Within transition-state theory on rev-vdW-DF2//r2SCAN+rVV10, the reaction MoCl5 → MoCl4* + Cl* at a full inhibitor layer of phenylphosphonic acid (bound by PhPO3H2 → PC6H6O3* + ½ H2; 2.0 per nm²) on clean W(110) (1.48 nm² supercell, gas pressure 10 Pa) (remark: not checked against measurements; from a constrained structure, not a true saddle; the adsorbed precursor is ionized, so this holds only at about one per cell; with estimated vibrations) is found to have a lg(r_net / s⁻¹) per site, competing pathways excluded, T = 250 °C of -13.9, a lg(r_net / s⁻¹) per site, competing pathways excluded, T = 400 °C of -8.3 and a lg(r_net / s⁻¹) per site, competing pathways excluded, T = 550 °C of -5.0.
Within r2SCAN+rVV10, the reaction [C6H6N]* + AlHMe2 → Me* + [C6H6N]AlHMe* (AlHMe2 = hydridodimethylaluminium) at a full inhibitor layer of aniline (bound by aniline → C6H6N* + ½ H2; 4.5 per nm²), less one molecule per cell, on pristine TiN(100) (supercell area of 1.78 nm²) (remark: not checked against measurements; in the adsorbed product the ligand only bridges to the surface) is found to have a final-state energy with products adsorbed, relative to reactants at infinite separation of -1.45 eV.